DFT results

CaSc2Zn9 (C2/m)
functional: r2SCAN
DOS near EF (about ±0.4 eV): 0.516 states/eV per atom

WVS2Te2 (P-6m2)
functional: PBEsol
DOS near EF (about ±0.4 eV): 0.591 states/eV per atom
spin polarization near EF: -18.02 %
maximum site-projected spin moment: 0.686 μB

Ba2Pt3PdGa4 (C222), Pb_{Ga} defect (site 2 of 3), substitution level 1/12
functional: TM
DOS near EF (about ±0.4 eV): 0.519 states/eV per atom

Zr5Ru6Al (Immm), neutral V_{Zr} defect (site 1 of 3), cell size N_atoms = 24
functional: LDA
DOS near EF (about ±0.4 eV): 0.570 states/eV per atom

Hf5BN4 (I4/m), Se_{N} defect, substitution level 1/12
functional: optB88-vdW
DOS near EF (about ±0.4 eV): 0.272 states/eV per atom

ordered Sr0.125Ca0.875 (Fm-3m), Ba_{Sr} defect, substitution level 1/4
functional: HSE12
DOS near EF (about ±0.4 eV): 0.872 states/eV per atom

ordered Zr0.25Ti0.75N (Pmmm)
functional: PBEsol
DOS near EF (about ±0.4 eV): 0.397 states/eV per atom

AuAg2Sn (P4/mmm)
functional: OFR2
DOS near EF (about ±0.4 eV): 0.312 states/eV per atom

Ir2Rh (P4/mmm), neutral V_{Rh} defect, cell size N_atoms = 54
functional: r2SCAN
DOS near EF (about ±0.4 eV): 1.038 states/eV per atom

ordered In2.5Ga0.5S4 (I-4), neutral In_{i} defect, cell size N_atoms = 28
functional: optB88-vdW
DOS near EF (about ±0.4 eV): 0.248 states/eV per atom

Al (P31m)
functional: HSE06
remark: doubtful
DOS near EF (about ±0.4 eV): 0.405 states/eV per atom

HfWTi2O8 (C2), neutral Hf_{Ti} defect, cell size N_atoms = 36
functional: r2SCAN
DOS near EF (about ±0.4 eV): 0.300 states/eV per atom
spin polarization near EF: 85.55 %
net spin magnetization integrated over the cell: 5.971 μB
maximum site-projected spin moment: 0.765 μB

Ta2Ru5Co (P4/mmm), neutral Ta vacancy (next to 4 Co and 8 Ru), 32-atom cell
functional: PBEsol
DOS near EF (about ±0.4 eV): 1.234 states/eV per atom
net spin magnetization integrated over the cell: 0.000 μB
maximum site-projected spin moment: 0.000 μB

L12 CoPt3
functional: HSE06
DOS near EF (about ±0.4 eV): 0.521 states/eV per atom
spin polarization near EF: 0.89 %
maximum site-projected spin moment: 2.458 μB
observed: ordered moment 1.64 μB (L1_2 ordered, for Co, bulk, chemically ordered, polarized neutron scattering)

Ca8PN4 (F-43m), C_{N} defect, x_C = 6.25%
functional: LDA
remark: doubtful: the average over energy may be far from the value at the Fermi level itself, and can even change the other way
DOS near EF (about ±0.4 eV): 0.243 states/eV per atom

Mg4La2AuAg (Amm2)
functional: rev-vdW-DF2
DOS near EF (about ±0.4 eV): 0.659 states/eV per atom

Ca3Pd8Au (Cm)
functional: HSE06
DOS near EF (about ±0.4 eV): 0.440 states/eV per atom

CaLaGeSn (C2)
functional: HSE03
DOS near EF (about ±0.4 eV): 0.514 states/eV per atom

Pt5S2Se3Te5 (P3m1)
functional: LDA
DOS near EF (about ±0.4 eV): 0.333 states/eV per atom

Hf5ZrN6 (R32), neutral V_{Zr} defect, cell size N_atoms = 48
functional: r2SCAN
DOS near EF (about ±0.4 eV): 0.237 states/eV per atom

hP16-WB3 (P63/mmc), C substituting for B, 1 in 36
functional: HSE06
DOS near EF (about ±0.4 eV): 0.089 states/eV per atom

Ti10Ga6N (P-31m)
functional: r2SCAN
DOS near EF (about ±0.4 eV): 0.840 states/eV per atom

Ni3Au2CuSn6 (P-31m)
functional: HSE06
DOS near EF (about ±0.4 eV): 0.336 states/eV per atom

Ca2YCu9 (C2/m), neutral V_{Ca} defect, cell size N_atoms = 36
functional: rev-vdW-DF2
DOS near EF (about ±0.4 eV): 0.457 states/eV per atom

RuPt2Ni2Al5 (P4mm)
functional: HSE06
DOS near EF (about ±0.4 eV): 0.273 states/eV per atom

CaIrGa3 (I4mm), neutral Ca_{Ga} defect (8-fold site), cell size N_atoms = 25
functional: HSE12
DOS near EF (about ±0.4 eV): 0.367 states/eV per atom

Zr3InC (Pm-3m)
functional: PBEsol
DOS near EF (about ±0.4 eV): 0.528 states/eV per atom

NiPtCu6 (P4/mmm)
functional: BEEF-vdW
DOS near EF (about ±0.4 eV): 0.586 states/eV per atom

BaPdCuSb2 (P4/nmm)
functional: r²SCAN+SOC
DOS near EF (about ±0.4 eV): 0.379 states/eV per atom

ZrPdAs (P31m), neutral As_{i} defect, cell size N_atoms = 27
functional: HSEsol
DOS near EF (about ±0.4 eV): 0.345 states/eV per atom

Fe2GaSi (P4/mmm), Zn_{Si} defect, substitution level 1/8
functional: r2SCAN
remark: doubtful: the cells may be in different spin or electronic states, so their differences needn't come from the stated change
DOS near EF (about ±0.4 eV): 0.602 states/eV per atom
spin polarization near EF: -24.24 %
net spin magnetization integrated over the cell: 4.562 μB
maximum site-projected spin moment: 1.171 μB

Ti3TaNb3C7 (R3m)
functional: r2SCAN
DOS near EF (about ±0.4 eV): 0.290 states/eV per atom